DFT results

When the (111) vacancy-ordered double perovskite Rb₂TeCl₆ surface (18.3 Å thin film) is calculated with PBEsol (remark: doubtful: it includes the strain energy of another functional's geometry), the surface energy is 0.1 J/m².
When the (112̄0) ZnSnCTe surface (R3m) (3.8 Å thin film) is calculated with PBEsol, the surface energy is 0.5 J/m².
When the (101̄0) wurtzite CdS surface (P6₃mc) (10.9 Å thin film) is calculated with PBE+D3 (remark: doubtful: it includes the strain energy of another functional's geometry), the surface energy is 0.5 J/m².
We ran PBEsol on the (010) NbWGe₂Si₂ surface (Cm) (6.6 Å thin film) and found that its surface energy is 2.5 J/m².